Simulation summary

According to r²SCAN+rVV10, LiInI2 (P63/mmc) has a net spin moment of 0.00 μ_B/atom.
According to r2SCAN, LuB4 (P4/mbm) has a net spin moment of 0.00 μ_B/atom.
According to HSE06, tetragonal Mg4P2Te (I-4m2) has a net spin moment of 0.00 μ_B/atom.
According to r2SCAN, LaNi2Rh2Sn (Cmmm) has a net spin moment of 0.00 μ_B/atom.